2H-aluminum nitride, Hf_{Al}–Mg_{Al} center, charge +1, spin 1/2, about Cs symmetry, nucleus: Al with 4 N at 1.89 to 1.90 Å, 2.85 Å from the atom with the most spin; r2SCAN on HSE06 geometries (remark: the isotropic part lacks core polarization); isotropic component of the aluminum-27 hyperfine interaction 6.90 MHz; axial part b of the aluminum-27 hyperfine interaction (A∥ = A_iso + 2b) 0.40 MHz
corundum (alumina), Hf_{Al}–Mg_{Al} center, charge +1, spin 1/2, about C1 symmetry, nucleus: Al with 6 O at 1.81 to 2.00 Å, 1.84 Å from the atom with the most spin; HSE06 (remark: the isotropic part lacks core polarization); isotropic component of the aluminum-27 hyperfine interaction -28.0 MHz; axial part b of the aluminum-27 hyperfine interaction (A∥ = A_iso + 2b) 0.90 MHz
h-boron nitride (No. 194), Al_{B}–N_{B} center, at the measured lattice, charge -1, spin 1/2, about C1 symmetry, nucleus: Al with 3 N at 1.80 Å, part of the defect, 2.41 Å from the atom with the most spin; PBEsol on HSE06 geometries (remark: this charge is never the stable one; a lower, rearranged state exists; the isotropic part lacks core polarization); isotropic component of the aluminum-27 hyperfine interaction 389 MHz; axial part b of the aluminum-27 hyperfine interaction (A∥ = A_iso + 2b) 26.6 MHz